Simulation summary

PET-OMat-S (machine-learned potential) predicts that Hf2PtSi2 in P4/mbm has an elastic constant C44 of 104.0 GPa, a Poisson's ratio (Hill average) of 0.281, a longitudinal speed of sound in a polycrystal of 4.744 km/s, a transverse speed of sound in a polycrystal of 2.618 km/s and an elastic Debye temperature of 340.8 K. r2SCAN+D4 gives the S$_{Te}^{×}$ defect (next to 2 Be) in Be$_2$Hg$_2$STe$_3$ in No. 25 (32-atom cell) a calculated widest gap near the Fermi level of 0.505 eV and a calculated gap between filled and empty levels of 0.505 eV.